First-principles data

transition state for the gas-phase protolysis reaction HfI4 + HBr → HfBrI3 + HI, singlet path / ωB97X-D3(BJ) / H-I distance (forming bond) 1.85 Å / H-I Mayer bond order (forming bond) 0.52
activated complex of the gas-phase reaction in which SiHCl3 silylates NbI5 to yield Nb(SiCl3)I4 and HI, singlet path / ωB97X-D3(BJ) / H-I distance (forming bond) 1.71 Å / H-I Mayer bond order (forming bond) 0.63
transition state for the gas-phase protolysis reaction TaClI4 + HCl → TaCl2I3 + HI, singlet path / ωB97X-D3(BJ) / H-I distance (forming bond) 1.82 Å / H-I Mayer bond order (forming bond) 0.56